Simulation summary

Compound  Space group  Case  Functional  Surface energy γ [J/m^2]
TlHf2S4  P21/m  (001) surface, another cut  DFT-r2SCAN  0.22
tetragonal ZnFe5B2  No. 140  (114)-oriented surface  DFT-r2SCAN  2.24